Calculated properties

[DFT-LDA] Ge1 Ni1 Pd1 (P4/nmm, tetragonal), +1% uniaxial strain along [001], other dimensions held: calculated band gap = 0.00 eV
[GGA-PBEsol] In2GaP2As (Cm): calculated band gap = 0.38 eV
[HSE06 hybrid DFT] Ba4N2ClI (R-3m): calculated band gap = 1.98 eV
[DFT-LDA] Ba1 Cu1 Zn2 (R-3m, rhombohedral): calculated band gap = 0.00 eV
[HSE06+D3(BJ)] ordered Mo₀.₅W₀.₅Se₁.₇₅S₀.₂₅ (Cm, monoclinic), -0.5% uniaxial strain along [001]: calculated band gap = 1.33 eV
[BEEF-vdW] Al5 As6 In1 (P-31m, trigonal), -3% uniaxial strain along [1-100], other dimensions held: calculated band gap = 0.00 eV
[r2SCAN meta-GGA] Se4 Sr1 (C2/c, monoclinic): calculated band gap = 0.98 eV
[HSE06 hybrid DFT] Hf1 O4 Si1 (P2₁/m, monoclinic): calculated band gap = 6.87 eV [expt.: Hf1 O4 Si1 (amorphous): band gap 6.0 eV]